DFT results

Task: estimate the rev-vdW-DF2 result for InSbTe (#62).
Answer: mass per unit volume 5.98 g/cc and E_compound − E_competing phases 22 meV/atom

Q: What does DFT-r2SCAN give for ScRh₂Ga₉ (#87)?
A: The mass per unit volume is 7.03 g/cc, the E_compound − E_competing phases is 112 meV/atom, the cohesive energy is 3.76 eV per atom and the total density of states (TDOS) at EF is 0.43 per eV per atom.

Q: What does DFT-r2SCAN give for Zr3B3N (R-3m)?
A: The mass per unit volume is 6.43 g/cc, the cohesive energy is 7.00 eV per atom and the total density of states (TDOS) at EF is 0.282 per eV per atom.

Task: estimate the r2SCAN+U result for WMoO₆ (#2).
Answer: mass per unit volume 5.79 g/cc and E_compound − E_competing phases 9 meV/atom

Task: estimate the r2SCAN+rVV10 result for MgInSb (P4/nmm).
Answer: mass per unit volume 5.37 g/cc, E_compound − E_competing phases 104 meV/atom, cohesive energy 2.63 eV per atom and total density of states (TDOS) at EF 0.03 per eV per atom

Task: estimate the DFT-PBEsol result for LiCa₂C₆S₂ (#160).
Answer: mass per unit volume 2.34 g/cc, E_compound − E_competing phases 55 meV/atom and total density of states (TDOS) at EF 0.16 per eV per atom

Q: What does DFT-r2SCAN give for NaTi3W2Fe2Co3As6 (P3m1)?
A: The mass per unit volume is 7.84 g/cc, the E_compound − E_competing phases is 63 meV/atom and the cohesive energy is 4.72 eV per atom.

Q: What does HSE06+D3 give for AuAlSnTe₄ (#74)?
A: The mass per unit volume is 7.53 g/cc and the E_compound − E_competing phases is 77 meV/atom.